Simulation summary

With r²SCAN, we obtain for Ru replacing Al at the Σ9 (221) symmetric tilt boundary about [1-10] in CsCl-type RuAl (substituting on the most compressed Al site, one antisite atom per 0.80 nm²) (remark: not checked against measurements) a segregation energy from substitutional solution in the RuAl bulk (negative when the solute is bound) of -0.22 eV.
Calculations on S substituting for Ru at the coincidence interface of RuAl(110) with N-terminated TiN(111) (substituting on the most compressed Ru site, one solute atom per 1.64 nm², matched at 13:21 surface cells, rotated by 11.3°, TiN strained by 1.7% and -1.2%) with r²SCAN (remark: not checked against measurements; an idealized interface, with no sites tried inside the TiN) yield a segregation energy from substitutional solution in the RuAl bulk (negative when the solute is bound) of -1.08 eV.
With r²SCAN, we obtain for substitutional Cl on Ru sites at the RuAl(110)/3C-SiC(111) interface (Si-terminated SiC) (most open Ru site substituted (one solute per 1.64 nm²), 13:20 commensurate cells, misorientation 16.1°, SiC strains 0.8% and -1.3%) (remark: not checked against measurements; an idealized interface, with no sites tried inside the SiC; the host has moments that may be an artifact) a segregation energy from substitutional solution in the RuAl bulk (negative when the solute is bound) of -1.11 eV.
Calculations on S substituting for Ru at the metastable form of the coincidence interface of RuAl(110) with O-terminated α-quartz SiO2(0001) (substituting on the most open Ru site, one solute atom per 1.26 nm², matched at 10:6 surface cells, rotated by 0°, SiO2 strained by 1.1% and -1%) with r²SCAN (remark: not checked against measurements; an idealized interface, with no sites tried inside the SiO2; the partner has distorted; the clean interface may be only metastable; a lower, rearranged form isn't counted; the host has moments that may be an artifact; the interface was relaxed in a higher electronic state) yield a segregation energy from substitutional solution in the RuAl bulk (negative when the solute is bound) of -4.26 eV.